DFT results

monoclinic CuC4ONH7Cl (C2/m, no. 12), (100) surface, outermost layer O (out of CuC2ONH2), subsurface H (out of 3 H), C, CH2, 2 H (out of 3 H), CuC2NH2 (out of CuC2ONH2) and 2 Cl, from the bulk band edges
functional: HSE06
electron affinity (EA): 1.96 eV